## rutile GeO2 in P4_2/mnm, Rh-for-Ge substitution (Rh_Ge), charge +1, spin 1, about D2h symmetry, nucleus: Ge with 6 O at 1.85 to 1.91 Å, 2.93 Å from the atom with the most spin, mean of 2 alike
hybrid DFT (HSE06) results
remark: the isotropic part lacks core polarization
smallest-magnitude principal value of the ⁷³Ge hyperfine tensor: 3.14 MHz
germanium-73 hyperfine tensor eigenvalue with the middle absolute value: 3.26 MHz
⁷³Ge principal hyperfine coupling constant (largest in magnitude): 3.34 MHz

## wurtzite AlN, Ge–Ca complex (Ge_Al–Ca_Al), charge +1, spin 1/2, about C1 symmetry, nucleus: Ge with 4 N at 1.81 to 1.88 Å, part of the defect, 5.25 Å from the atom with the most spin
hybrid DFT (HSE06) results
remark: the isotropic part lacks core polarization
smallest-magnitude principal value of the ⁷³Ge hyperfine tensor: -0.25 MHz
germanium-73 hyperfine tensor eigenvalue with the middle absolute value: -0.26 MHz
⁷³Ge principal hyperfine coupling constant (largest in magnitude): -0.38 MHz

## zinc blende Si0.5Ge0.5 in F-43m, Cr-for-Si substitution (Cr_Si), an ordered alloy, charge 0, spin 1, about Td symmetry, nucleus: Ge with 4 Si at 2.40 Å, 6.05 Å from the atom with the most spin, mean of 12 alike
hybrid DFT (HSE06) results
remark: may be spin-contaminated; the isotropic part lacks core polarization
smallest-magnitude principal value of the ⁷³Ge hyperfine tensor: 1.30 MHz
germanium-73 hyperfine tensor eigenvalue with the middle absolute value: 1.35 MHz
⁷³Ge principal hyperfine coupling constant (largest in magnitude): 3.11 MHz

## Ge-I, In-vacancy complex (Vac_Ge–In_Ge), at the measured lattice, charge 0, spin 1/2, about C2h symmetry, nucleus: Ge with 3 Ge at 2.46 to 2.50 Å and 1 In at 2.87 Å, with the most spin, mean of 2 alike
hybrid DFT (HSE06) results
remark: probably depends on the cell's size; sensitive to the k-mesh; rough, as it's sensitive to the k-mesh; the isotropic part lacks core polarization
smallest-magnitude principal value of the ⁷³Ge hyperfine tensor: -89.7 MHz
germanium-73 hyperfine tensor eigenvalue with the middle absolute value: -90.1 MHz
⁷³Ge principal hyperfine coupling constant (largest in magnitude): -113 MHz